## SiClCH3* → CH3* + SiCl* reaction on silicon-terminated PtSi(011) (axes b < a < c)
rev-vdW-DF2 results
breaking C-Si bond distance at the TS: 2.19 angstrom
ν_imag of the transition state (magnitude, slab frozen): 250 1/cm
net Bader charge of the adsorbate at the transition state: 0.04 e
zero-point energy correction to the forward activation energy: -0.05 eV

## fragmentation of surface-bound SiCl2CH3 into surface-bound CH3 and SiCl2 on the Si-terminated (021) plane of C49-type TiSi2 (a shortest, b longest)
rev-vdW-DF2 results
breaking C-Si bond distance at the TS: 2.21 angstrom
ν_imag of the transition state (magnitude, slab frozen): 236 1/cm
net Bader charge of the adsorbate at the transition state: -0.56 e
zero-point energy correction to the forward activation energy: -0.05 eV

## SiBr2CH3* dissociation into CH3* + SiBr2* on the silicon-terminated (210) surface of TiSi (b < c < a setting)
rev-vdW-DF2 results
breaking C-Si bond distance at the TS: 3.04 angstrom
ν_imag of the transition state (magnitude, slab frozen): 90 1/cm
net Bader charge of the adsorbate at the transition state: -0.82 e
zero-point energy correction to the forward activation energy: -0.07 eV

## SiC(ads) → C(ads) + Si(ads) on RhAl(110) with Al/Rh termination
rev-vdW-DF2 results
remark: the saddle has no imaginary mode on a rigid slab
breaking C-Si bond distance at the TS: 2.85 angstrom
net Bader charge of the adsorbate at the transition state: -1.19 e
zero-point energy correction to the forward activation energy: -0.02 eV

## the reaction SiI2CH3* → CH3* + SiI2* on Mo(110)
rev-vdW-DF2 results
remark: a reactant or product has no intact minimum; further bonds break past the saddle
breaking C-Si bond distance at the TS: 2.54 angstrom
ν_imag of the transition state (magnitude, slab frozen): 231 1/cm
net Bader charge of the adsorbate at the transition state: -0.78 e
zero-point energy correction to the forward activation energy: -0.08 eV

## elementary step SiClCH3* + * → CH3* + SiCl* on Ni(111)
rev-vdW-DF2 results
breaking C-Si bond distance at the TS: 2.38 angstrom
ν_imag of the transition state (magnitude, slab frozen): 176 1/cm
net Bader charge of the adsorbate at the transition state: 0.39 e
zero-point energy correction to the forward activation energy: -0.03 eV

## dissociation of adsorbed cyclo[C(CH2CH3)(SiCl)CHCHCHCH] into adsorbed EtCp and SiCl on the Si-terminated IrSi(011) surface (lattice parameters b < a < c)
rev-vdW-DF2 results
breaking C-Si bond distance at the TS: 2.38 angstrom
ν_imag of the transition state (magnitude, slab frozen): 59 1/cm
net Bader charge of the adsorbate at the transition state: -0.47 e
zero-point energy correction to the forward activation energy: -0.03 eV

## the reaction vtms* → Si(CH3)3* + CH2CH* on Al-terminated θ-CuAl2(001), vtms: vinyltrimethylsilane, SiC5H12
rev-vdW-DF2 results
breaking C-Si bond distance at the TS: 2.60 angstrom
ν_imag of the transition state (magnitude, slab frozen): 175 1/cm
net Bader charge of the adsorbate at the transition state: -1.84 e
zero-point energy correction to the forward activation energy: -0.04 eV